Computed values

Li9NTe3 (Pm-3m, no. 221) / PET-MAD-S 1.6 (machine-learned potential) / cell volume per atom: 17.3 Å³/atom
InHO (P-1, no. 2) / rev-vdW-DF2 / bulk modulus K: 27 GPa
In4GaAlAs6 (Cm, no. 8) / DFT-r2SCAN / formation enthalpy: -0.42 eV atom⁻¹
TiV2CrN4 (P2/m) / DFT-PBEsol / cell volume per atom: 8.7 Å³/atom
Cd2InVAs4 (I-4, no. 82) / DFT-r2SCAN / electronic DOS in a window of about ±0.2 eV centered on the Fermi energy: 0.091 states/eV per atom
LuGa2 (P6/mmm, no. 191) / DFT (LDA) / electronic DOS in a window of about ±0.2 eV centered on the Fermi energy: 0.367 states/eV per atom / avg. Fermi velocity vF: 7.074 10⁵ m/s
Rb2ScSbSe4 (P2/m, no. 10) / DFT-HSE06 / theoretical electronic band gap: 1.84 eV
MnPdSb4 (P2/m, no. 10), FM configuration / DFT (LDA) / theoretical electronic band gap: 0.00 eV